Crystal	Case	Method	Remark	Result
gas-phase ligand exchange Rh(EtCp)(chd) + AlH3 → RhH(chd) + AlH2(EtCp)	chd: 1,3-cyclohexadiene	PBE0-D3(BJ)//ωB97X-D3(BJ)	not checked against measurements	TS enthalpy at 298 K relative to separated reactants (singlet pathway, step 1 of 2) 2.7 kJ/mol
gas-phase protolysis Ru(Me-amd)2(CO)2 + HCl → Ru(Me-amd)Cl(CO)2 + HMe-amd	HMe-amd: N,N'-dimethylacetamidine, Me-amd: N,N'-dimethylacetamidinate	PW6B95-D3(BJ)//ωB97X-D3(BJ)	the same calculation in ωB97M-V missed its lab check on activation energies; DFT didn't confirm the whole path	TS enthalpy at 298 K relative to separated reactants (singlet pathway, step 2 of 2) -15.6 kJ/mol
the gas-phase silylation Ir(acac)(cod) + SiHCl3 → Ir(SiCl3)(cod) + Hacac	Hacac: acetylacetone (enol), acac: acetylacetonate, cod: 1,5-cyclooctadiene	ωB97M-V//ωB97X-D3(BJ)	not checked against measurements	TS enthalpy at 298 K relative to separated reactants (singlet pathway, step 1 of 2) 16.9 kJ/mol
gas-phase ligand exchange Ir(Me-amd)(CO)2 + Si2H6 → IrH(CO)2 + CH3NC(CH3)N(CH3)SiH2SiH3	Me-amd: N,N'-dimethylacetamidinate	r²SCAN-D4//ωB97X-D3(BJ)	not checked against measurements	TS enthalpy at 298 K relative to separated reactants (singlet pathway, step 1 of 2) 31.2 kJ/mol
gas-phase ligand-exchange reaction HfCl₄ + BBr₃ → HfBrCl₃ + BBr₂Cl	-	r²SCAN-D4//ωB97X-D3(BJ)	not checked against measurements	TS enthalpy at 298 K relative to separated reactants (singlet pathway, step 2 of 2) 5.7 kJ/mol
vapor-phase SiCl₂ insertion into a bond of VOCl₃ producing VO(SiCl₃)Cl₂	-	PBE0-D3(BJ)//ωB97X-D3(BJ)	the same calculation in ωB97M-V missed its lab check on activation energies; part of the path wasn't followed, so the barrier may be higher	relative enthalpy ΔH of the singlet TS at 298 K (separated reactants as zero) -8.7 kJ/mol
the gas-phase ligand exchange TiBr4 + Ga(CH3)3 → Ti(CH3)Br3 + Ga(CH3)2Br	-	r²SCAN-D4//ωB97X-D3(BJ)	not checked against measurements	TS enthalpy at 298 K relative to separated reactants (singlet pathway, step 2 of 2) 18.5 kJ/mol
gas-phase ligand-exchange reaction BBr₃ + BCl₃ → BBr₂Cl + BBrCl₂	-	r²SCAN-D4//ωB97X-D3(BJ)	not checked against measurements	TS enthalpy at 298 K relative to separated reactants (singlet pathway, step 2 of 2) 59.6 kJ/mol
Ni(CH₂CHCH₂)(N(CH₃)₂) + SiH₃CH₂CHCH₂ product channel of the gas-phase Ni(CH₂CHCH₂)₂ + SiH₃N(CH₃)₂ reaction	-	ωB97M-V//ωB97X-D3(BJ) (ωB97X-V for some structures)	not checked against measurements	TS enthalpy at 298 K relative to separated reactants (singlet pathway, step 2 of 2) 101.4 kJ/mol
gas-phase ligand-exchange reaction ScBr₃ + SiF₄ → ScBr₂F + SiBrF₃	-	r²SCAN-D4//ωB97X-D3(BJ)	not checked against measurements; the saddle lies below the separated products; part of the path wasn't followed, so the barrier may be higher	relative enthalpy ΔH of the singlet TS at 298 K (separated reactants as zero) 4.9 kJ/mol
formation of RhH(SiCl₃)Cl(PF₃) from RhCl(PF₃) and SiHCl₃ by gas-phase oxidative addition	-	PBE0-D3(BJ)//ωB97X-D3(BJ)	the same calculation in ωB97M-V missed its lab check on activation energies	ΔH_TS (T = 298 K, triplet, step 2/2, rel. to separated reactants) 26.9 kJ/mol
formation of NiH(SiCl₃)Cl₂ from NiCl₂ and SiHCl₃ by gas-phase oxidative addition	-	r²SCAN-D4//ωB97X-D3(BJ)	the same calculation in ωB97M-V missed its lab check on activation energies; the saddle lies below the product; part of the path wasn't followed, so the barrier may be higher; a far lower saddle may exist	ΔH‡ (298 K, triplet path, relative to separated reactants) 161.6 kJ/mol
gas-phase ligand exchange TaH3Cp2 + AlH3 → TaH4Cp + AlH2Cp	-	PBE0-D3(BJ)//ωB97X-D3(BJ)	not checked against measurements; part of the path wasn't followed, so the barrier may be higher	TS enthalpy at 298 K relative to separated reactants (singlet pathway, step 1 of 2) 20.5 kJ/mol
the gas-phase oxidative addition TaHCp2 + SiH4 → TaH2(SiH3)Cp2	-	r²SCAN-D4//ωB97X-D3(BJ)	the same calculation in ωB97M-V missed its lab check on activation energies; one step's saddle wasn't found in DFT; strong spin-orbit coupling is left out	ΔH_TS (T = 298 K, triplet, step 1/2, rel. to separated reactants) 73.4 kJ/mol
gas-phase ligand-exchange reaction WH₂F₄ + AlH₃ → WH₃F₃ + AlH₂F	-	r²SCAN-D4//ωB97X-D3(BJ)	not checked against measurements; part of the path wasn't followed, so the barrier may be higher	relative enthalpy ΔH of the singlet TS at 298 K (separated reactants as zero) -65.8 kJ/mol
the gas-phase oxygen transfer CuI + N2O → CuOI + N2	-	PBE0-D3(BJ)//ωB97X-D3(BJ)	the same calculation in ωB97M-V missed its lab check on activation energies; a far lower saddle may exist	ΔH_TS (T = 298 K, triplet, step 2/2, rel. to separated reactants) 146.4 kJ/mol